With r2SCAN, we obtain for Al (Fm-3m) (in shear on (001) along [110], other stresses relaxed) a lowest phonon frequency (over a small supercell's wavevectors without the translations, negative if imaginary, at 14% shear strain) of 2.62 THz and a lowest phonon frequency (over a small supercell's wavevectors without the translations, negative if imaginary, at 17.5% shear strain) of 1.79 THz. Calculations on SiC (F-43m) (in shear on (111) along [11-2], other stresses relaxed) with r2SCAN yield a lowest phonon frequency (over a small supercell's wavevectors without the translations, negative if imaginary, at 38.5% shear strain) of 7.37 THz. With r2SCAN, we obtain for MoSi2 (I4/mmm) (C11b structure, in uniaxial strain normal to (001), lateral lattice held) (remark: past the first instability in r2SCAN) a lowest phonon frequency (over a small supercell's wavevectors without the translations, negative if imaginary, at 12% tensile strain) of -1.84 THz and a lowest phonon frequency (over a small supercell's wavevectors without the translations, negative if imaginary, at 15% tensile strain) of -3.17 THz. With r2SCAN, we obtain for Al<sub>2</sub>O<sub>3</sub> (R-3c) (corundum-type structure, in uniaxial strain normal to (11-20), lateral lattice held) a lowest phonon frequency (over a small supercell's wavevectors without the translations, negative if imaginary, at 9% tensile strain) of 5.25 THz and a lowest phonon frequency (over a small supercell's wavevectors without the translations, negative if imaginary, at 12% tensile strain) of 2.84 THz. With r2SCAN, we obtain for LiTaO<sub>3</sub> (R3c) (LiNbO3-type structure, in shear on (0001) along [1-100], other stresses relaxed) a lowest phonon frequency (over a small supercell's wavevectors without the translations, negative if imaginary, at 12.2% shear strain) of 2.86 THz. With r2SCAN, we obtain for C (Fd-3m) (in shear on (110) along [001], other stresses relaxed) a lowest phonon frequency (over a small supercell's wavevectors without the translations, negative if imaginary, at 17.5% shear strain) of 15.06 THz. With r2SCAN, we obtain for RuAl (Pm-3m) (under a constant hydrostatic pressure of 8 GPa, in shear on (110) along [001], other stresses relaxed, stress and strain counted from the hydrostatic state) (remark: run without spin, though a magnetic state lies lower at the highest stress) a lowest phonon frequency (over a small supercell's wavevectors without the translations, negative if imaginary, at 14% shear strain) of 2.48 THz and a lowest phonon frequency (over a small supercell's wavevectors without the translations, negative if imaginary, at 17.5% shear strain) of 1.39 THz. With r2SCAN, we obtain for TiN (Fm-3m) (in tension along [210], other stresses relaxed) a lowest phonon frequency (over a small supercell's wavevectors without the translations, negative if imaginary, at 7.5% tensile strain) of 2.16 THz and a lowest phonon frequency (over a small supercell's wavevectors without the translations, negative if imaginary, at 10% tensile strain) of 0.90 THz. With r2SCAN, we obtain for WSi2 (I4/mmm) (C11b structure, in hydrostatic tension) a lowest phonon frequency (over a small supercell's wavevectors without the translations, negative if imaginary, at 6% mean linear strain) of 2.12 THz and a lowest phonon frequency (over a small supercell's wavevectors without the translations, negative if imaginary, at 8% mean linear strain) of 1.21 THz. With r2SCAN, we obtain for Mo (Im-3m) (in uniaxial strain normal to (100), lateral lattice held) a lowest phonon frequency (over a small supercell's wavevectors without the translations, negative if imaginary, at 6% tensile strain) of 2.95 THz and a lowest phonon frequency (over a small supercell's wavevectors without the translations, negative if imaginary, at 9% tensile strain) of 2.09 THz. With r2SCAN, we obtain for CoSi<sub>2</sub> (Fm-3m) (fluorite-type structure, in shear on (001) along [110], other stresses relaxed) a lowest phonon frequency (over a small supercell's wavevectors without the translations, negative if imaginary, at 10.5% shear strain) of 0.81 THz. Calculations on Si (Fd-3m) (under a constant hydrostatic pressure of 8 GPa, in tension along [111], other stresses relaxed, stress and strain counted from the hydrostatic state) with r2SCAN yield a lowest phonon frequency (over a small supercell's wavevectors without the translations, negative if imaginary, at 17.5% tensile strain) of 3.86 THz. Calculations on TaN (P-6m2) (WC-type structure, under a constant hydrostatic pressure of 8 GPa, in shear on (0001) along [1-100], other stresses relaxed, stress and strain counted from the hydrostatic state) with r2SCAN yield a lowest phonon frequency (over a small supercell's wavevectors without the translations, negative if imaginary, at 14% shear strain) of 3.37 THz. With r2SCAN, we obtain for NiAl (Pm-3m) (in biaxial tension in (111), equal strains in the plane, free along its normal) a lowest phonon frequency (over a small supercell's wavevectors without the translations, negative if imaginary, at 6% biaxial strain) of 1.71 THz and a lowest phonon frequency (over a small supercell's wavevectors without the translations, negative if imaginary, at 8% biaxial strain) of 0.43 THz. Calculations on Si<sub>3</sub>N<sub>4</sub> (P6<sub>3</sub>/m) (β-Si3N4-type structure, in tension along [0001], other stresses relaxed) with r2SCAN yield a lowest phonon frequency (over a small supercell's wavevectors without the translations, negative if imaginary, at 20% tensile strain) of 4.36 THz. With r2SCAN, we obtain for Cu (Fm-3m) (under a constant hydrostatic pressure of 4 GPa, in tension along [111], other stresses relaxed, stress and strain counted from the hydrostatic state) a lowest phonon frequency (over a small supercell's wavevectors without the translations, negative if imaginary, at 10% tensile strain) of 2.18 THz.